Simulation summary

Crystal  Case  Method  Remark  Zn 1s XPS binding energy shift (initial-state approximation) referenced to the mean of all Zn sites in the defect-free film [eV]  Change in the atom's initial-state Zn 1s binding energy on introducing the defect [eV]
InGaZnO4 in the amorphous phase  Zn atom (bonded to 4 O; to 5 O without the defect; 1.84 Å from the defect) at an O vacancy (charge 0; the missing O was bonded to 2 In and 2 Zn; nearest metals In at 1.4 Å, Zn at 1.8 Å, In at 2.4 Å, Zn at 2.8 Å and In at 3.8 Å)  r2SCAN  not checked against measurements; a learned potential made the glass; with the core hole its sign may differ  0.36  0.43